Calculated properties

Fe4CoAl2 [R-3m] was studied in r2SCAN, where its bulk modulus equals 156 GPa.